Simulation summary

6R-CaSi2, (11-20)-oriented surface, thickness t = 5.8 Å
functional: PBE+D3
density of states within about 0.2 eV of the Fermi level: 0.435 states/eV per atom

ordered SnS0.5Se1.5 (space group P2/m)
functional: PBE+D3(BJ)
volume: 25 Å³/atom

SnSiC2 (space group P63mc)
functional: PET-OMat-S (machine-learned potential)
energy of formation: 0.4 eV/atom

Ti, film, in (10-10) orientation,, ≈10 Å thick, Ti → Ta substitution at the outermost Ti sites
functional: RPBE
work function: 3.7 eV

WMoTe4 (space group Cm), sheet, 1 layer
functional: LDA
electron affinity: 3.9 eV

3R-GaSe, isolated sheet, 2-layer-thick film
functional: r²SCAN+D3(BJ)
ionization energy: 5.7 eV
measured: GaSe (phase not stated): ionisation energy = 5.4 eV

rutile-type VF2, H on the F site, +0.5% (001) epitaxial strain, dopant fraction 1/16
functional: PBEsol
net spin moment of the cell: 24 μB
largest spin moment on one atom: 2.583 μB

MnBi2Se2Te2 (space group R-3m), sheet, 2 layers
functional: LDA
largest spin moment on one atom: 4.174 μB

PtNiSi2 (space group Pmn21), (100) surface, 3.5 Å film
functional: RPBE
work function: 4.5 eV

SnSb2S2Te2, neutral Sb vacancy (next to 3 S and 3 Te) in a sheet, under -0.5% of biaxial strain in its plane, 28-atom cell
functional: PBEsol
height between the outermost atoms: 10.06 Å
mean outward shift of the defect site's first shell of neighbours: 0.003 Å
largest shift of a host atom: 0.319 Å

B20 PtAl, neutral Al-on-Pt antisite, Pt-rich environment, 32 atoms per supercell
functional: PET-MAD-S 1.6 (machine-learned potential)
defect formation energy: 4.1 eV

ordered Ga0.5Al0.5N (space group P3m1)
functional: PBE+D3(BJ)
computed band gap: 2.8 eV

TiPdSi2 (space group P21/m), (010)-oriented surface, thickness t = 3.5 Å
functional: PBE
mean distance to the nearest neighbour: 2.458 Å
distance between the film's outermost nuclei: 2.184 Å
shortest distance between two atoms: 2.323 Å

Nb4AsP3 (space group Pmm2), neutral P vacancy (site 3 of 3), 32-atom cell, from the pure elements
functional: MACE-MPA-0 (machine-learned potential)
defect formation energy: 3.5 eV

TiO2 (space group P6222), (11-20)-oriented surface, thickness t = 9.5 Å
functional: PBE
ionization energy: 7.2 eV
measured: TiO2 (phase not stated): ionisation energy = 7.3 eV

ZnSe, (10-10) film, about 10 Å thick, with Te for the outermost Se
functional: LDA
electron affinity: 4.0 eV

ordered InP0.5As0.5 (space group P3m1), (11-20)-oriented surface, thickness t = 8.4 Å
functional: PBE0@PBE
computed band gap: 2.6 eV

LaTe3 (space group Cmcm)
functional: PBE+D3
remark: doubtful: it includes the strain energy of another functional's geometry
energy of formation: -1.1 eV/atom

ordered Si0.25Ge0.75 (space group P-4m2)
functional: GFN1-xTB (tight binding)
highest zone-centre vibration of the computed cell: 317.9 cm⁻¹
energy of mixing from Ge and Si in the Fd-3m structure: -35.04 meV/atom

cubic KBH4 (space group F-43m), (110)-oriented surface, thickness t = 9.4 Å
functional: PBE
electron affinity: 1.2 eV

AlBN2 (space group Pmc21), (010)-oriented surface, thickness t = 5.0 Å
functional: LDA
remark: doubtful: it includes the strain energy of another functional's geometry
surface energy: 3.0 J/m2

full-Heusler CrCo2Al, Mo on the Cr site, 1/8 substitution
functional: MACE-MPA-0 (machine-learned potential)
substitution energy: 0.3 eV

NbSSe (space group P-3m1), isolated sheet, 2-layer-thick film
functional: PBE+D3(BJ)
mean distance to the nearest neighbour: 2.505 Å
height between the outermost atoms: 9.251 Å
mean spacing of the layers: 5.935 Å

ilmenite-type ZnGeO3 (space group R-3), Ag on the Zn site, 1/8 substitution
functional: PBE
lattice constant a: 5.064 Å
lattice constant c: 14.24 Å
mean distance from the doped site to its 3 nearest neighbours: 2.182 Å
change in volume per atom: 1.915 %